Ba2ScFeO6 [Fm-3m]; AM05 (remark: not the ground state); largest spin moment on one atom 2.226 μB
MgHgZnSe3 [P3m1], (11-20) biaxial strain, ε = -1%; AM05; volume 25.8 Å³ per atom